Formula & Symmetry & System & Method & Result \\
\hline
Sr$_4$Ni$_4$Sn$_7$Si & Cm & - & SevenNet-0 (machine-learned potential) & energy of formation -0.51 eV/atom \\
PdAuAl$_4$ & - & (101) thin film, roughly 14 Å in thickness, a {111} face of the cubic parent, outermost aluminum substituted with tin & HSE06 & density of states within about 0.2 eV of the Fermi level 0.378 states/eV per atom \\